Calculated properties

crystal, symmetry, theory, remark, result
ordered Si0.5Ge0.1Sn0.4, "R3m, No. 160", MACE-MPA-0 (machine-learned potential), -, elastic constant C44 21.55 GPa; Poisson's ratio (Hill average) 0.341; Vickers hardness (empirical estimate) 3.570 GPa; longitudinal speed of sound in a polycrystal 4.748 km/s; transverse speed of sound in a polycrystal 2.335 km/s; elastic Debye temperature 262.4 K
Cs2LiRhCl6, "P-3m1, No. 164", PET-OMAD-S (machine-learned potential), -, elastic constant C44 3.24 GPa; Poisson's ratio (Hill average) 0.280; longitudinal speed of sound in a polycrystal 2.454 km/s; transverse speed of sound in a polycrystal 1.356 km/s; elastic Debye temperature 151.3 K
ordered Ga0.5Al0.5P0.5Sb0.5, "P-4m2, No. 115", PET-MAD-S 1.6+D3(BJ) (machine-learned potential), -, elastic constant C44 46.63 GPa; Poisson's ratio (Hill average) 0.264; Vickers hardness (empirical estimate) 5.478 GPa; longitudinal speed of sound in a polycrystal 5.131 km/s; transverse speed of sound in a polycrystal 2.907 km/s; elastic Debye temperature 333.1 K
AgPtCu, "P4/nmm, No. 129", MACE-MPA-0 (machine-learned potential), -, elastic constant C44 64.65 GPa; Poisson's ratio (Hill average) 0.353; longitudinal speed of sound in a polycrystal 3.800 km/s; transverse speed of sound in a polycrystal 1.813 km/s; elastic Debye temperature 245.4 K
CaRuRhAs2, I-4m2, PET-MAD-S 1.6 (machine-learned potential), -, elastic constant C44 16.57 GPa; Poisson's ratio (Hill average) 0.304; longitudinal speed of sound in a polycrystal 3.988 km/s; transverse speed of sound in a polycrystal 2.117 km/s; elastic Debye temperature 266.2 K
Mg3NbIr4, "P4/mmm, No. 123", SevenNet-0 (machine-learned potential), -, elastic constant C44 51.95 GPa; Poisson's ratio (Hill average) 0.402; longitudinal speed of sound in a polycrystal 4.218 km/s; transverse speed of sound in a polycrystal 1.709 km/s; elastic Debye temperature 229.6 K
Hf2GaC, "R-3m, No. 166", PET-MAD-S 1.6 (machine-learned potential), -, elastic constant C44 73.16 GPa; Poisson's ratio (Hill average) 0.218; longitudinal speed of sound in a polycrystal 4.844 km/s; transverse speed of sound in a polycrystal 2.910 km/s; elastic Debye temperature 378.7 K
Sn2PtS4Se2, "P3m1, No. 156", rVV10, -, elastic constant C44 11.88 GPa; Poisson's ratio (Hill average) 0.277
ordered W1.5Mo0.5AlC, "P3m1, No. 156", PET-OMAD-S (machine-learned potential), -, elastic constant C44 125.1 GPa; Poisson's ratio (Hill average) 0.310; longitudinal speed of sound in a polycrystal 4.862 km/s; transverse speed of sound in a polycrystal 2.553 km/s; elastic Debye temperature 360.2 K
Sr2AgGa, Fm-3m, DFT (LDA), -, elastic constant C44 27.86 GPa; Poisson's ratio (Hill average) 0.297; longitudinal speed of sound in a polycrystal 3.399 km/s; transverse speed of sound in a polycrystal 1.826 km/s; elastic Debye temperature 202.7 K
Ti2GaSb3, "P-4m2, No. 115", PET-OMAD-S (machine-learned potential), -, elastic constant C44 68.20 GPa; Poisson's ratio (Hill average) 0.225; longitudinal speed of sound in a polycrystal 4.967 km/s; transverse speed of sound in a polycrystal 2.958 km/s; elastic Debye temperature 360.7 K
Ga2AlBAs4, "R3m, No. 160", PET-MAD-S 1.6 (machine-learned potential), -, elastic constant C44 46.29 GPa; Poisson's ratio (Hill average) 0.231; Vickers hardness (empirical estimate) 7.566 GPa; longitudinal speed of sound in a polycrystal 5.439 km/s; transverse speed of sound in a polycrystal 3.217 km/s; elastic Debye temperature 388.0 K
Zn3InGaS6, R3m, DFT-PBEsol, -, elastic constant C44 23.63 GPa; Poisson's ratio (Hill average) 0.333; longitudinal speed of sound in a polycrystal 4.954 km/s; transverse speed of sound in a polycrystal 2.482 km/s; elastic Debye temperature 304.6 K
K2CdSnS4, "I-42m, No. 121", PET-MAD-S 1.6 (machine-learned potential), -, elastic constant C44 11.39 GPa; Poisson's ratio (Hill average) 0.262; longitudinal speed of sound in a polycrystal 3.656 km/s; transverse speed of sound in a polycrystal 2.076 km/s; elastic Debye temperature 233.2 K
ordered CdGe0.5Si0.5As2, "I-4, No. 82", PET-OMAD-S (machine-learned potential), -, elastic constant C44 37.29 GPa; highest zone-centre vibration of the computed cell 369.1 cm⁻¹; Poisson's ratio (Hill average) 0.298; longitudinal speed of sound in a polycrystal 4.325 km/s; transverse speed of sound in a polycrystal 2.320 km/s; elastic Debye temperature 266.0 K
Sr2IrGe, R3m, SevenNet-0 (machine-learned potential), -, elastic constant C44 0.69 GPa; Poisson's ratio (Hill average) 0.378
LaZrAg2Sb2, "P-3m1, No. 164", SevenNet-0 (machine-learned potential), -, elastic constant C44 23.95 GPa; Poisson's ratio (Hill average) 0.422; longitudinal speed of sound in a polycrystal 3.617 km/s; transverse speed of sound in a polycrystal 1.330 km/s; elastic Debye temperature 155.4 K
HfZrN2O, "I4mm, No. 107", PET-OMat-S+D3(BJ) (machine-learned potential), -, elastic constant C44 16.24 GPa; Poisson's ratio (Hill average) 0.396; longitudinal speed of sound in a polycrystal 5.849 km/s; transverse speed of sound in a polycrystal 2.425 km/s; elastic Debye temperature 315.1 K
ordered Rb2S0.5Se0.5, "R-3m, No. 166", PET-OMAD-S (machine-learned potential), -, elastic constant C44 8.41 GPa; Poisson's ratio (Hill average) 0.315; longitudinal speed of sound in a polycrystal 2.860 km/s; transverse speed of sound in a polycrystal 1.487 km/s; elastic Debye temperature 145.2 K
CsRbK2ZnSb2, "R3m, No. 160", PET-OMat-S (machine-learned potential), -, elastic constant C44 0.52 GPa; Poisson's ratio (Hill average) 0.382; longitudinal speed of sound in a polycrystal 2.174 km/s; transverse speed of sound in a polycrystal 0.951 km/s; elastic Debye temperature 87.68 K
TiFe4Au, F-43m, DFT-PBEsol, doubtful, elastic constant C44 125.0 GPa; highest zone-centre vibration of the computed cell 367.6 cm⁻¹; largest spin moment on one atom 1.837 μB; Poisson's ratio (Hill average) 0.278; longitudinal speed of sound in a polycrystal 5.652 km/s; transverse speed of sound in a polycrystal 3.133 km/s
LiZn2GaAl, I-4m2, PET-MAD-S 1.6 (machine-learned potential), doubtful: the cell is unstable against strain in DFT, elastic constant C44 32.52 GPa; Poisson's ratio (Hill average) 0.312
ordered RbAgSe0.5Te0.5, "P-6m2, No. 187", DFT (LDA), -, elastic constant C44 14.73 GPa; Poisson's ratio (Hill average) 0.277; longitudinal speed of sound in a polycrystal 3.217 km/s; transverse speed of sound in a polycrystal 1.787 km/s; elastic Debye temperature 192.1 K
NbSi4C5, "I-4, No. 82", PET-OMAD-S (machine-learned potential), -, elastic constant C44 114.9 GPa; Poisson's ratio (Hill average) 0.295; longitudinal speed of sound in a polycrystal 9.084 km/s; transverse speed of sound in a polycrystal 4.899 km/s; elastic Debye temperature 729.0 K
BaInBi, "P3m1, No. 156", PET-MAD-S 1.6 (machine-learned potential), -, elastic constant C44 22.62 GPa; Poisson's ratio (Hill average) 0.315; longitudinal speed of sound in a polycrystal 2.718 km/s; transverse speed of sound in a polycrystal 1.412 km/s; elastic Debye temperature 140.5 K
LaScS2, P4/mmm, MACE-MPA-0 (machine-learned potential), -, elastic constant C44 24.16 GPa; Poisson's ratio (Hill average) 0.288; longitudinal speed of sound in a polycrystal 5.425 km/s; transverse speed of sound in a polycrystal 2.962 km/s; elastic Debye temperature 349.3 K
NaSrAlH6, F-43m, DFT-PBEsol, -, elastic constant C44 27.04 GPa; Poisson's ratio (Hill average) 0.212; longitudinal speed of sound in a polycrystal 5.429 km/s; transverse speed of sound in a polycrystal 3.283 km/s; elastic Debye temperature 488.2 K
Au3AgCu2, "P4/mmm, No. 123", EAM (force field), -, elastic constant C44 57.05 GPa; Poisson's ratio (Hill average) 0.373; longitudinal speed of sound in a polycrystal 3.459 km/s; transverse speed of sound in a polycrystal 1.556 km/s; elastic Debye temperature 210.8 K
Sr2PdAl, "R3m, No. 160", PET-OMat-S (machine-learned potential), -, elastic constant C44 8.08 GPa; Poisson's ratio (Hill average) 0.381; longitudinal speed of sound in a polycrystal 3.673 km/s; transverse speed of sound in a polycrystal 1.612 km/s; elastic Debye temperature 165.9 K
HfPtNiGa, "P-6m2, No. 187", PET-OMat-S (machine-learned potential), -, elastic constant C44 56.87 GPa; Poisson's ratio (Hill average) 0.342; longitudinal speed of sound in a polycrystal 4.332 km/s; transverse speed of sound in a polycrystal 2.125 km/s; elastic Debye temperature 282.0 K
SrZrAu2Zn2, "P-3m1, No. 164", PET-OMAD-S (machine-learned potential), -, elastic constant C44 20.05 GPa; Poisson's ratio (Hill average) 0.312; longitudinal speed of sound in a polycrystal 3.547 km/s; transverse speed of sound in a polycrystal 1.853 km/s; elastic Debye temperature 224.0 K
Mg3BeO4, "P63mc, No. 186", PET-OMAD-S (machine-learned potential), -, elastic constant C44 67.09 GPa; highest zone-centre vibration of the computed cell 739.1 cm⁻¹; energy of mixing from BeO and MgO in the P63mc structure 56.75 meV/atom; Poisson's ratio (Hill average) 0.317; longitudinal speed of sound in a polycrystal 8.545 km/s; transverse speed of sound in a polycrystal 4.421 km/s